First-principles data

## gaseous Ta(NtBu)H, name: (tert-butylimido)hydridotantalum
binary-encounter-Bethe (BEB) theory on Hartree-Fock orbitals with an ωB97M-V threshold results
remark: not checked against measurements; Hartree-Fock's electronic state may differ from DFT's; a ground state's spin is unsure; spin-contaminated; lacks the spin-orbit correction
maximum total electron ionization cross section σ_max: 19.1 Å²
electron impact energy at maximum σ_ion: 68 eV

## gaseous BH3(SMe2), name: (dimethyl sulfide)trihydridoboron
binary-encounter-Bethe (BEB) theory on Hartree-Fock orbitals with an ωB97M-V threshold results
remark: not checked against measurements
maximum total electron ionization cross section σ_max: 12.2 Å²
electron impact energy at maximum σ_ion: 70 eV

## gaseous Mo(PhEt), name: (ethylbenzene)molybdenum
binary-encounter-Bethe (BEB) theory on Hartree-Fock orbitals with an ωB97M-V threshold results
remark: not checked against measurements; Hartree-Fock's electronic state may differ from DFT's
maximum total electron ionization cross section σ_max: 27.9 Å²
electron impact energy at maximum σ_ion: 66 eV

## gaseous NHiPr, name: isopropylaminyl radical
binary-encounter-Bethe (BEB) theory on Hartree-Fock orbitals with an ωB97M-V threshold results
remark: its ionization threshold is unsure
maximum total electron ionization cross section σ_max: 9.87 Å²

## gaseous NBr2, name: nitrogen dibromide
binary-encounter-Bethe (BEB) theory on Hartree-Fock orbitals with an ωB97M-V threshold results
remark: not checked against measurements
maximum total electron ionization cross section σ_max: 9.33 Å²
electron impact energy at maximum σ_ion: 68 eV

## gaseous Zn(OAc)2, name: bis(acetato)zinc
binary-encounter-Bethe (BEB) theory on Hartree-Fock orbitals with an ωB97M-V threshold results
remark: not checked against measurements
maximum total electron ionization cross section σ_max: 16.4 Å²
electron impact energy at maximum σ_ion: 94 eV

## gaseous SnI4, name: tin tetraiodide
binary-encounter-Bethe (BEB) theory on Hartree-Fock orbitals with an ωB97M-V threshold results
remark: not checked against measurements
maximum total electron ionization cross section σ_max: 24.1 Å²
electron impact energy at maximum σ_ion: 54 eV

## gaseous BMe2(NEt2), name: (diethylamino)dimethylborane
binary-encounter-Bethe (BEB) theory on Hartree-Fock orbitals with an ωB97M-V threshold results
remark: not checked against measurements
maximum total electron ionization cross section σ_max: 20.4 Å²
electron impact energy at maximum σ_ion: 76 eV